Computed values

Formula; Case; Theory; Remark; Result
pristine AlN(10-10); "surface N atom (bonded to 3 Al, and to Mo of the adsorbate; level with the adsorbate-free surface's top heavy atom) beside reacted MoF6 (split into F4Mo (on Al and N) and 2 × F (on Al)), surface concentration Γ = 1.08 nm⁻²"; r²SCAN ΔSCF on r²SCAN+rVV10 geometries; "its lab check passed, but had no case like this; other products may be lower"; initial-state part of BE(N 1s) − BE(substrate N 1s) 1.46 eV
clean Mo(110); N atom (bonded to 2 C and Hf) of intact adsorbed Hf(NEtMe)4, surface concentration Γ = 0.65 nm⁻²; r²SCAN ΔSCF on r²SCAN+rVV10 geometries; not checked against measurements; initial-state part of the N 1s shift (relative to N bonded to 2 C and Hf in gaseous Hf(NEtMe)4, after adding the adsorbate-free surface's work function) 1.63 eV
clean Si-Co-Si trilayer-terminated CoSi₂(111); "N atom (bonded to 2 C and Ta; N-C 1.46 Å, N-Ta 2.04 Å; one of 3 alike) of intact adsorbed Ta(NMe2)5, surface concentration Γ = 0.91 nm⁻²"; r²SCAN ΔSCF on r²SCAN+rVV10 geometries; "not checked against measurements; at best metastable, as a reacted form is lower"; initial-state part of the N 1s shift (relative to N bonded to 2 C and Ta in gaseous Ta(NMe2)5, a mean over 5 such atoms, after adding the adsorbate-free surface's work function) 2.19 eV
bare Ge(100), with buckled dimers (p(2×2)); N atom (bonded to 2 H and N) of intact adsorbed N2H4, coverage 0.78 per nm²; r²SCAN ΔSCF on r²SCAN+rVV10 geometries; not checked against measurements; ΔBE_initial-state(N 1s) vs. N bonded to 2 H and N in N₂H₄(g) 1.99 eV